Computed values

1. WCo2Be in Fm-3m: DFT-r2SCAN magnetic moment 0.50 μB per atom
2. KNaB2Te2O10 in C2: DFT-r2SCAN electronic permittivity by r2SCAN 3.71